With r2SCAN on HSE06 geometries, we obtain for a substitutional Fe impurity at the In site (Fe_In) in bixbyite In2O3 (charge 0, spin 5/2, on the In site with 6 O at a mean 2.19 Å, about C2 symmetry, nucleus: In with 6 O at 2.13 to 2.24 Å, 3.82 Å from the atom with the most spin, mean of 2 alike) a quadrupole coupling eQVzz/h of ¹¹⁵In of 140 MHz and a net spin on the atom (in its Voronoi cell) of 0.003 electrons.